{"compound": "TaW5", "space_group": "P-1", "method": "rMS-RPBEl", "density of states within about 0.4 eV of the Fermi level [states/eV per atom]": 0.381}
{"compound": "NbSn2PtSe8", "space_group": "P2/m", "system": "on the lattice of NbSn2PtS8", "method": "rVV10", "density of states within about 0.4 eV of the Fermi level [states/eV per atom]": 0.404}